| Crystal | Space group | Case | Functional | Remark | Formation energy E_f [eV] |
|---|---|---|---|---|---|
| Pb₇SeTe₆ | P1̄ | neutral V_Pb (site 1 of 4), 28-atom cell, from the pure elements | SevenNet-0 (machine-learned potential) | - | 1.0 |
| AuV | P4/nmm | neutral Au_V, 32-atom cell, V-rich | HSE06 | doubtful: it includes the strain energy of another functional's geometry | 0.0 |
| GaTi₂C | R3̄m | neutral C_Ga, 64-atom cell, from the pure elements | GGA-PBEsol | - | 3.7 |
| AlNi₈ | I4/mmm | neutral V_Ni (next to 2 Al and 10 Ni), 27-atom cell, Ni-rich | SevenNet-0 (machine-learned potential) | - | 1.2 |
| MgPdGa | P-6m2 | neutral Pd vacancy, 36-atom cell, from the pure elements | r²SCAN | - | 2.1 |
| Zn₆MgTe₇ | R3m | neutral V_Zn (site 2 of 6), 42-atom cell, from the pure elements | r²SCAN | - | 2.8 |
| TlHgYMg | F4̄3m | neutral Tl_Y, 32-atom cell, from the pure elements | r2SCAN+rVV10 | doubtful | 2.1 |
| Cd4SnS4Se | Cm | neutral S vacancy (site 3 of 4), 30-atom cell, from the pure elements | GGA-PBEsol | - | 2.7 |
| Zr₃SSe₄Te | P3m1 | neutral Te_Se (site 3 of 4), 36-atom cell, from the pure elements | rev-vdW-DF2 | doubtful: it includes the strain energy of another functional's geometry | 0.6 |
| Al₆AgCa | P4/mmm | neutral V_Al (5-fold site), 32-atom cell, from the pure elements | r²SCAN | - | 1.1 |
| ZrCs₂Se₃ | Cmcm | neutral V_Se (6-fold site), 24-atom cell, from the pure elements | GGA-PBEsol | - | 3.4 |
| Au₂Mg₂Ba | I4/mmm | neutral Auᵢ, 25-atom cell, from the pure elements | r2SCAN+D4 | doubtful: it includes the strain energy of another functional's geometry | 0.7 |
| BN | F4̄3m | neutral Fᵢ, 54-atom cell, B-rich | LDA | doubtful: it includes the strain energy of another functional's geometry | 8.9 |
| Cu₃RhMg₄ | P4/mmm | neutral Hᵢ, 32-atom cell, from the pure elements | r²SCAN | - | -0.1 |
| ZnFeTi₄ | P4/mmm | neutral V_Fe, 24-atom cell, from the pure elements | GGA-PBEsol | - | 1.7 |
| Hf3GaN | Cmcm | neutral N vacancy, 30-atom cell, from the pure elements | GGA-PBEsol | - | 4.7 |
| inverse Heusler GaNiFe₂ | - | neutral Fe_Ga, 32-atom cell, from the pure elements | OFR2 | doubtful: it includes the strain energy of another functional's geometry | 0.8 |
| Al₄Pt₃IrSr₂ | P4̄m2 | neutral Irᵢ, 30-atom cell, from the pure elements | PET-OMAD-S (machine-learned potential) | doubtful: a label or description may not fit the structure that was computed | 2.0 |
| CsCl-type TlLa | Pm3̄m | neutral V_La, 32-atom cell, La-rich | HSE06 | doubtful: it includes the strain energy of another functional's geometry | 1.7 |
| In₆YLa₅ | C2/m | neutral V_La (site 1 of 3), 24-atom cell, from the pure elements | PET-MAD-S 1.6 (machine-learned potential) | - | 1.4 |
| AlGaIn₂P₄ | Pc | neutral V_Al, 32-atom cell, from the pure elements | LDA | doubtful: it includes the strain energy of another functional's geometry | 3.9 |
| V₅P₃ | P6₃/mcm | neutral Cᵢ, 32-atom cell, P-rich | HSE06 | doubtful: it includes the strain energy of another functional's geometry | -1.2 |
| InAuBa₂O₄ | P4/mmm | neutral In_Au, 32-atom cell, from the pure elements | HSE06 | doubtful: it includes the strain energy of another functional's geometry | 1.0 |
| Mg2Rh2Zn | P4/mbm | neutral Mg interstitial, 40-atom cell, from the pure elements | HSE06 | doubtful: it includes the strain energy of another functional's geometry | -0.2 |